Task: estimate the DFT (LDA) result for Rh3TiY2 (P4/mmm, No. 123).
Answer: N(E) within ~0.2 eV of EF 0.689 states/eV per atom